Calculated properties

Calculations on intermetallic Ca2Au6Ga (space group #164) with DFT (r2SCAN) yield a principal EFG component Vzz at the Ca site of 0.10 ×10²¹ V/m², a Ca quadrupolar asymmetry parameter ηQ of 0.00, a Ca quadrupolar coupling constant CQ (absolute value) of 0.100 MHz, a highest NQR transition frequency for Ca of 0.021 MHz, a principal EFG component Vzz at the Ga site of -2.58 ×10²¹ V/m² and a Ga quadrupolar asymmetry parameter ηQ of 0.00.
Calculations on Hf4InC2S (space group P-6m2) with DFT (r2SCAN) yield a principal EFG component Vzz at the S site of 3.52 ×10²¹ V/m², a S quadrupolar asymmetry parameter ηQ of 0.00, a S quadrupolar coupling constant CQ (absolute value) of 5.91 MHz and a highest NQR transition frequency for S of 2.96 MHz.
Calculations on TlHgScF6 (thallium mercury scandium fluoride) (space group #149) with DFT (r2SCAN) yield a principal EFG component Vzz at the Tl site of -0.65 ×10²¹ V/m², a Tl quadrupolar asymmetry parameter ηQ of 0.00, a principal EFG component Vzz at the Sc site of 1.11 ×10²¹ V/m², a Sc quadrupolar asymmetry parameter ηQ of 0.00, a Sc quadrupolar coupling constant CQ (absolute value) of 5.91 MHz and a highest NQR transition frequency for Sc of 1.27 MHz.
Calculations on intermetallic CaRh2Ga2 (space group #139) with DFT (r2SCAN) yield a principal EFG component Vzz at the Ca site of -3.16 ×10²¹ V/m², a Ca quadrupolar asymmetry parameter ηQ of 0.00, a Ca quadrupolar coupling constant CQ (absolute value) of 3.12 MHz, a highest NQR transition frequency for Ca of 0.668 MHz, a principal EFG component Vzz at the Rh site of 6.79 ×10²¹ V/m² and a Rh quadrupolar asymmetry parameter ηQ of 0.00.